{"compound": "gaseous PtH2(CH3)2(cod)", "system": "cod: 1,5-cyclooctadiene", "method": "ωB97X-D3(BJ)", "μ_tot [D]": 3.59}
{"compound": "gaseous InF2", "system": "name: indium difluoride", "method": "ωB97M-V without VV10//ωB97X-D3(BJ)", "μ_tot [D]": 3.33}
{"compound": "gaseous Ti(C10H11)Cl3 (C10H11 has SMILES c1cc2c([cH-]1)C1CCC2C1)", "system": "from the crystal with space group Pca21, 4 formula units per primitive cell", "method": "rev-vdW-DF2", "total dipole moment μ_tot [D]": 5.32, "average length of the Ti–Cl bonds [Å]": 2.232, "average length of the Ti–C bonds [Å]": 2.371}
{"compound": "gaseous RuH(C2H5)Cp(OH)(CO)", "method": "ωB97X-D3(BJ)", "remark": "a species has a lower, rearranged form", "μ_tot [D]": 3.86}
{"compound": "neutral Kr atom interacting with a neutral Re atom in vacuum", "system": "for the lowest state found, signed by the polarity of the rhenium end", "method": "scalar-relativistic r2SCAN", "μ(R = 3.75 Å) [D]": -0.47}
{"compound": "an isolated pair of neutral Si and Ta atoms", "system": "lowest electronic state found, positive if the Ta end is positive", "method": "scalar-relativistic r2SCAN", "μ(R = 0.25 Å) [D]": 2.36, "μ(R = 0.3 Å) [D]": 1.49, "μ(R = 0.35 Å) [D]": 0.82, "μ(R = 0.4 Å) [D]": 3.23, "μ(R = 0.45 Å) [D]": 1.75, "μ(R = 0.5 Å) [D]": 3.04}
{"compound": "gaseous TiCl4(NMe3)", "system": "name: tetrachloro(trimethylamine)titanium", "method": "ωB97M-V without VV10//ωB97X-D3(BJ)", "μ_tot [D]": 5.42}
{"compound": "neutral Kr atom interacting with a neutral Sn atom in vacuum", "system": "for the lowest state found, signed by the polarity of the tin end", "method": "scalar-relativistic r2SCAN", "μ(R = 0.3 Å) [D]": -2.47, "μ(R = 0.35 Å) [D]": -4.82, "μ(R = 0.4 Å) [D]": 1.73, "μ(R = 0.45 Å) [D]": -3.80, "μ(R = 0.5 Å) [D]": -1.97, "μ(R = 0.6 Å) [D]": -2.63}
{"compound": "neutral Ga atom interacting with a neutral Nb atom in vacuum", "system": "for the lowest state found, signed by the polarity of the niobium end", "method": "scalar-relativistic r2SCAN", "μ(R = 0.7 Å) [D]": 4.28, "μ(R = 0.8 Å) [D]": 4.64, "μ(R = 0.9 Å) [D]": 5.56, "μ(R = 1 Å) [D]": 5.45, "μ(R = 1.1 Å) [D]": 5.20, "μ(R = 1.2 Å) [D]": 4.94}
{"compound": "gaseous TeO2Cl", "system": "name: chlorodioxotellurium", "method": "ωB97M-V without VV10//ωB97X-D3(BJ)", "μ_tot [D]": 3.39}
{"compound": "gaseous GeMe(OMe)3", "method": "PBE0-D3(BJ)", "molecular dipole [D]": 1.02, "energy of the highest-lying occupied molecular orbital [eV]": -7.74, "computed HOMO-LUMO separation [eV]": 7.49, "ZPE [kJ mol⁻¹]": 428.3, "standard-state entropy at 298 K [J/(mol K)]": 479, "strongest infrared absorption peak, harmonic wavenumber [cm^-1]": 1113}
{"compound": "gaseous Zn(tmeda)ICl", "system": "from the crystal with space group C2/c, 4 formula units per primitive cell", "method": "rev-vdW-DF2", "total dipole moment μ_tot [D]": 8.49, "average length of the Zn–Cl bonds [Å]": 2.200, "average length of the Zn–I bonds [Å]": 2.517, "average length of the Zn–N bonds [Å]": 2.192}
{"compound": "gaseous NiH(CH3O)(CO)3", "method": "ωB97X-D3(BJ)", "μ_tot [D]": 2.36}
{"compound": "neutral N atom interacting with a neutral W atom in vacuum", "system": "for the lowest state found, signed by the polarity of the tungsten end", "method": "scalar-relativistic r2SCAN", "μ(R = 1.1 Å) [D]": -0.49, "μ(R = 1.2 Å) [D]": 0.67, "μ(R = 1.3 Å) [D]": 1.72, "μ(R = 1.4 Å) [D]": 2.61, "μ(R = 1.5 Å) [D]": 3.33}
{"compound": "gaseous AlCl2(Me-amd)", "system": "Me-amd: N,N'-dimethylacetamidinato", "method": "PBE0-D3(BJ)", "molecular dipole [D]": 6.61, "energy of the highest-lying occupied molecular orbital [eV]": -6.85, "computed HOMO-LUMO separation [eV]": 6.25, "ZPE [kJ mol⁻¹]": 355.9, "standard-state entropy at 298 K [J/(mol K)]": 465, "strongest infrared absorption peak, harmonic wavenumber [cm^-1]": 1594}
{"compound": "neutral Fe atom interacting with a neutral Re atom in vacuum", "system": "for the lowest state found, signed by the polarity of the rhenium end", "method": "scalar-relativistic r2SCAN", "μ(R = 0.3 Å) [D]": -0.10, "μ(R = 0.35 Å) [D]": 0.79, "μ(R = 0.4 Å) [D]": -1.97, "μ(R = 0.45 Å) [D]": -0.13, "μ(R = 0.5 Å) [D]": -0.79, "μ(R = 0.6 Å) [D]": 5.16}
{"compound": "gaseous MgCl(NHtBu)", "method": "PBE0-D3(BJ)", "molecular dipole [D]": 2.78, "energy of the highest-lying occupied molecular orbital [eV]": -6.12, "computed HOMO-LUMO separation [eV]": 5.05, "ZPE [kJ mol⁻¹]": 363.0, "standard-state entropy at 298 K [J/(mol K)]": 404, "strongest infrared absorption peak, harmonic wavenumber [cm^-1]": 129}
{"compound": "neutral Ne atom interacting with a neutral Sn atom in vacuum", "system": "for the lowest state found, signed by the polarity of the tin end", "method": "scalar-relativistic r2SCAN", "μ(R = 1.1 Å) [D]": -3.98, "μ(R = 1.2 Å) [D]": -3.79, "μ(R = 1.3 Å) [D]": -3.63, "μ(R = 1.4 Å) [D]": -3.44, "μ(R = 1.5 Å) [D]": -3.21, "μ(R = 1.6 Å) [D]": -2.94}
{"compound": "gaseous ZnCl2(NH2Me)", "method": "PBE0-D3(BJ)", "molecular dipole [D]": 6.33, "energy of the highest-lying occupied molecular orbital [eV]": -8.14, "computed HOMO-LUMO separation [eV]": 7.11, "ZPE [kJ mol⁻¹]": 183.4, "standard-state entropy at 298 K [J/(mol K)]": 393, "strongest infrared absorption peak, harmonic wavenumber [cm^-1]": 1020}
{"compound": "an isolated pair of neutral Mn and Zr atoms", "system": "lowest electronic state found, positive if the Zr end is positive", "method": "scalar-relativistic r2SCAN", "μ(R = 0.6 Å) [D]": 0.68, "μ(R = 0.7 Å) [D]": -0.10, "μ(R = 0.8 Å) [D]": -0.35, "μ(R = 0.9 Å) [D]": 0.30, "μ(R = 1 Å) [D]": 0.82, "μ(R = 1.1 Å) [D]": 1.20}
{"compound": "gaseous ZnI2", "system": "name: zinc diiodide", "method": "ωB97M-V without VV10//ωB97X-D3(BJ)", "μ_tot [D]": 0.00}
{"compound": "neutral C atom interacting with a neutral Co atom in vacuum", "system": "for the lowest state found, signed by the polarity of the cobalt end", "method": "scalar-relativistic r2SCAN", "μ(R = 1.4 Å) [D]": 1.65}
{"compound": "gaseous Si(NMe2)3(OCH2CF3)", "method": "PBE0-D3(BJ)", "molecular dipole [D]": 2.64, "energy of the highest-lying occupied molecular orbital [eV]": -6.15, "computed HOMO-LUMO separation [eV]": 5.85, "ZPE [kJ mol⁻¹]": 783.0, "standard-state entropy at 298 K [J/(mol K)]": 614, "strongest infrared absorption peak, harmonic wavenumber [cm^-1]": 1185}
{"compound": "gaseous [MoMe5]2", "method": "PBE0-D3(BJ)", "remark": "a ground state's spin is unsure", "molecular dipole [D]": 2.39, "energy of the highest-lying occupied molecular orbital [eV]": -5.61, "computed HOMO-LUMO separation [eV]": 4.20, "ZPE [kJ mol⁻¹]": 932.3, "standard-state entropy at 298 K [J/(mol K)]": 737, "strongest infrared absorption peak, harmonic wavenumber [cm^-1]": 3100}
{"compound": "gaseous Se(SiMe3)2", "system": "name: bis(trimethylsilyl)selenium", "method": "ωB97M-V without VV10//ωB97X-D3(BJ)", "μ_tot [D]": 1.74}
{"compound": "gaseous Zr(SiMe3)Cl3", "method": "PBE0-D3(BJ)", "molecular dipole [D]": 1.08, "energy of the highest-lying occupied molecular orbital [eV]": -6.80, "computed HOMO-LUMO separation [eV]": 4.35, "ZPE [kJ mol⁻¹]": 300.8, "standard-state entropy at 298 K [J/(mol K)]": 505, "strongest infrared absorption peak, harmonic wavenumber [cm^-1]": 858}
{"compound": "neutral Sc atom interacting with a neutral Mn atom in vacuum", "system": "for the lowest state found, signed by the polarity of the manganese end", "method": "scalar-relativistic r2SCAN", "μ(R = 0.2 Å) [D]": 1.44, "μ(R = 0.25 Å) [D]": -2.43, "μ(R = 0.3 Å) [D]": -2.50, "μ(R = 0.35 Å) [D]": -2.61, "μ(R = 0.4 Å) [D]": -2.69, "μ(R = 0.45 Å) [D]": -2.74}
{"compound": "gaseous MoO(BCl2O)Cl3", "method": "ωB97X-D3(BJ)", "μ_tot [D]": 0.29}
{"compound": "gaseous WCl5(NHMe)", "method": "PBE0-D3(BJ)", "molecular dipole [D]": 4.42, "energy of the highest-lying occupied molecular orbital [eV]": -8.18, "computed HOMO-LUMO separation [eV]": 3.57, "ZPE [kJ mol⁻¹]": 160.3, "standard-state entropy at 298 K [J/(mol K)]": 486, "strongest infrared absorption peak, harmonic wavenumber [cm^-1]": 369}
{"compound": "gaseous ZnH(OSiMe3)", "method": "PBE0-D3(BJ)", "molecular dipole [D]": 0.85, "energy of the highest-lying occupied molecular orbital [eV]": -7.67, "computed HOMO-LUMO separation [eV]": 7.18, "ZPE [kJ mol⁻¹]": 319.2, "standard-state entropy at 298 K [J/(mol K)]": 423, "strongest infrared absorption peak, harmonic wavenumber [cm^-1]": 1032}
{"compound": "gaseous Nb(nPr)Cl4", "method": "PBE0-D3(BJ)", "molecular dipole [D]": 2.00, "energy of the highest-lying occupied molecular orbital [eV]": -8.23, "computed HOMO-LUMO separation [eV]": 4.56, "ZPE [kJ mol⁻¹]": 259.8, "standard-state entropy at 298 K [J/(mol K)]": 468, "strongest infrared absorption peak, harmonic wavenumber [cm^-1]": 395}
{"compound": "gaseous RuH(PhEt)(SiH3)", "system": "PhEt: ethylbenzene", "method": "ωB97X-D3(BJ)", "μ_tot [D]": 4.73}